First-principles data

freestanding (0001)-oriented film of wurtzite GaN (P63mc, 7 cation layers thick), 2×2 cell, 3 OH⁻ on the positive face and 3 H⁺ on the negative face, 1 Sc substituting Ga per 35 Å² cell, dopants in the outermost cation layer of the positive face / r²SCAN on r²SCAN+rVV10 geometries (remark: not checked against measurements; sensitive to the arrangement of H) / Δ[E_vac(+P face) − E_vac(−P face)] on doping 0.18 eV
freestanding (0001)-oriented film of wurtzite ZnO (P63mc, 7 cation layers thick), 2×2 supercell, 2 × (OH⁻ on the +P face, H⁺ on the −P face), 1 Ca_Zn per 36 Å² cell in the middle layers / PBEsol on r²SCAN+rVV10 geometries (remark: not checked against measurements; sensitive to the arrangement of H; its sign can depend on which middle layer the dopants took) / Δ[E_vac(+P face) − E_vac(−P face)] on doping -0.15 eV
polar o-phase (Pca21) HfO2 (111) film with 6 layers of metal ions and vacuum on both sides, polar axis c, with 1 × (OH⁻ added on the positive face and H⁺ added on the negative face), doped with 1 Al for Hf and 1 interstitial H per 45 Å² cell, dopants in the middle layers / LDA on r²SCAN+rVV10 geometries (remark: not checked against measurements; sensitive to the arrangement of H; its sign can depend on which middle layer the dopants took) / Δ[E_vac(+P face) − E_vac(−P face)] on doping -0.20 eV
free-standing (101) slab of tetragonal (P42/nmc) HfO2 with 6 cation layers, indexed on a 3.6 × 3.6 × 5.2 Å cell, with 2 H2O taken up on each face, doped with 2 N for O and 1 O vacancy per 45 Å² cell, dopants in the outermost cation layer at the face with the lower vacuum level before doping / PBEsol on r²SCAN+rVV10 geometries (remark: not checked against measurements; the doped film is only metastable; sensitive to the arrangement of H) / change in the vacuum-level step ΔE_vac due to doping (high-E_vac minus low-E_vac surface, labeled before doping) 0.35 eV
polar o-phase (Pca21) ZrO2 (001) film with 6 layers of metal ions and vacuum on both sides, P along [001], 1×2 supercell, 2 each of OH⁻ on the (+) polar surface and H⁺ on the (−) polar surface, Zr-site doping with 1 Mg plus 1 O vacancy per 53 Å² supercell, Mg in cation layer 1 counted from the (+) surface / LDA on r²SCAN+rVV10 geometries (remark: not checked against measurements; the doped film is only metastable; includes a lasting rearrangement of the host; sensitive to the arrangement of H) / Δ[E_vac(+P face) − E_vac(−P face)] on doping -0.31 eV
a free-standing (001) film of 6 cation layers cut from monoclinic (P21/c) Hf0.5Zr0.5O2, Hf and Zr in alternate planes, 2×1 cell, bare, doped with 2 Sc for Hf and 1 O vacancy per 53 Å² cell, dopants in the middle layers / PBEsol on r²SCAN+rVV10 geometries (remark: not checked against measurements; its sign can depend on which middle layer the dopants took) / change in the vacuum-level step ΔE_vac due to doping (high-E_vac minus low-E_vac surface, labeled before doping) -0.28 eV